Computed values

compound & symmetry & case & theory & remark & result \\
\hline
hexagonal-diamond Ge & P63/mmc & -0.5% uniaxial strain along [11-20] & GFN1-xTB (tight binding) & - & min. optical phonon freq. at Γ (imag. as negative) 48.85 1/cm \\
zinc-blende InAs & F-43m & -3% biaxial strain in the (001) plane & MACE-MPA-0 (machine-learned potential) & - & min. optical phonon freq. at Γ (imag. as negative) 208.8 1/cm \\
cubic Ta$_{6}$PtAl & Pm$\bar{3}$, No. 200 & - & PET-OMAD-S (machine-learned potential) & - & min. optical phonon freq. at Γ (imag. as negative) 95.01 1/cm \\
rocksalt CsF & Fm$\bar{3}$m, No. 225 & ε$_{biax}$ = +3% in the (001) plane, all other strains zero & PBEsol+D3 & - & min. optical phonon freq. at Γ (imag. as negative) 107.5 1/cm \\
trigonal Al$_{3}$PAsSb & P3m1, No. 156 & - & PBEsol & - & min. optical phonon freq. at Γ (imag. as negative) 51.70 1/cm \\
FeCoB2 & I-4m2 & - & SevenNet-l3i5 (machine-learned potential) & - & min. optical phonon freq. at Γ (imag. as negative) 142.1 1/cm \\
zincblende HgSe & - & ε$_{biax}$ = +4.5% in the (001) plane & r2SCAN & - & min. optical phonon freq. at Γ (imag. as negative) 99.14 1/cm \\
tetragonal V$_{4}$NbC$_{5}$ & I4/mmm, No. 139 & - & PET-OMat-S (machine-learned potential) & - & min. optical phonon freq. at Γ (imag. as negative) 139.3 1/cm \\
tetragonal LiFe$_{2}$ZnAs$_{2}$ & P4mm, No. 99 & - & PBE & - & min. optical phonon freq. at Γ (imag. as negative) 115.7 1/cm \\
tetragonal Fe$_{2}$Pt$_{3}$Co$_{3}$ & P$\bar{4}$m2, No. 115 & - & PET-OMat-S (machine-learned potential) & - & min. optical phonon freq. at Γ (imag. as negative) 86.44 1/cm \\
MgSn & R-3m & - & LDA & - & min. optical phonon freq. at Γ (imag. as negative) 121.5 1/cm \\
Ge4C & C2/m & - & GFN1-xTB (tight binding) & - & min. optical phonon freq. at Γ (imag. as negative) 47.02 1/cm \\
hexagonal GaTe & P6$_{3}$/mmc, No. 194 & same cell size and shape as GaSe & LDA & - & min. optical phonon freq. at Γ (imag. as negative) 32.74 1/cm \\
tetragonal Ti$_{2}$SiO$_{2}$ & I$\bar{4}$m2, No. 119 & - & PBE+D3(BJ) & - & min. optical phonon freq. at Γ (imag. as negative) -75.21 1/cm \\
hexagonal ordered Ge$_{0.25}$Si$_{0.75}$ & P$\bar{6}$m2, No. 187 & ε$_{biax}$ = +1.5% in the (11$\bar{2}$0) plane & PET-OMAD-S (machine-learned potential) & - & min. optical phonon freq. at Γ (imag. as negative) 63.97 1/cm \\
beta-GaS & P63/mmc & +1.5% biaxial strain in the (0001) plane & PBEsol+D3(BJ) & - & min. optical phonon freq. at Γ (imag. as negative) 28.53 1/cm \\
orthorhombic LaMnCu & Imma, No. 74 & - & MACE-MPA-0 (machine-learned potential) & not the ground state & min. optical phonon freq. at Γ (imag. as negative) 42.56 1/cm \\
orthorhombic TaNb$_{5}$P$_{6}$ & Pmm2, No. 25 & - & PET-OMAD-S (machine-learned potential) & - & min. optical phonon freq. at Γ (imag. as negative) 123.1 1/cm \\
hexagonal Lu$_{2}$O$_{3}$ & - & ε$_{biax}$ = +1.5% in the (0001) plane, all other strains zero & PBEsol & - & min. optical phonon freq. at Γ (imag. as negative) 98.13 1/cm \\
orthorhombic NaNbO$_{3}$ & Amm2, No. 38 & - & PBEsol & - & min. optical phonon freq. at Γ (imag. as negative) 54.48 1/cm; average electronic part of the relative permittivity 5.350 \\
orthorhombic PbVCSn & Pmm2, No. 25 & - & PET-MAD-S 1.6 (machine-learned potential) & - & min. optical phonon freq. at Γ (imag. as negative) -52.17 1/cm \\
orthorhombic ZrW$_{3}$Si$_{4}$ & Cmc2$_{1}$, No. 36 & - & MACE-MPA-0 (machine-learned potential) & - & min. optical phonon freq. at Γ (imag. as negative) -58.31 1/cm \\
orthorhombic Al$_{3}$PAs$_{2}$ & Imm2, No. 44 & - & LDA & - & min. optical phonon freq. at Γ (imag. as negative) 96.39 1/cm \\
rhombohedral ordered Ga$_{0.5}$Al$_{0.5}$P & R3m, No. 160 & - & PBEsol & - & min. optical phonon freq. at Γ (imag. as negative) 77.16 1/cm \\
hexagonal TaSnSe$_{4}$ & P$\bar{6}$m2, No. 187 & - & PBE+D3(BJ) & - & min. optical phonon freq. at Γ (imag. as negative) 23.35 1/cm \\
RuCo2NiSi8 & Cm & - & SevenNet-0 (machine-learned potential) & doubtful: it relaxed to a cell whose proportions differ from the given one's by over 8% & min. optical phonon freq. at Γ (imag. as negative) 65.91 1/cm \\
cubic WS$_{3}$ & Pm$\bar{3}$m, No. 221 & ε$_{biax}$ = +4.5% in the (001) plane & LDA & doubtful & min. optical phonon freq. at Γ (imag. as negative) -122.5 1/cm \\
Ga3AlAs4 & I-42m & +1.5% biaxial strain in the (100) plane & r2SCAN & - & min. optical phonon freq. at Γ (imag. as negative) 84.71 1/cm \\
TiSnSe4 & I-4m2 & - & PBE & - & min. optical phonon freq. at Γ (imag. as negative) -73.04 1/cm \\
rock-salt TiN & Fm-3m & -1% uniaxial strain along [001] & PBE+D3(BJ)-ATM & - & min. optical phonon freq. at Γ (imag. as negative) 527.1 1/cm \\
tetragonal ordered LiTa$_{0.5}$Nb$_{0.5}$O$_{3}$ & P4/m, No. 83 & - & MACE-MPA-0 (machine-learned potential) & - & min. optical phonon freq. at Γ (imag. as negative) -229.1 1/cm \\
rhombohedral ordered Sc$_{0.5}$In$_{0.5}$N & R$\bar{3}$m, No. 166 & ε$_{biax}$ = +3% in the (11$\bar{2}$0) plane, all other strains zero & PET-OMat-S (machine-learned potential) & - & min. optical phonon freq. at Γ (imag. as negative) 94.18 1/cm \\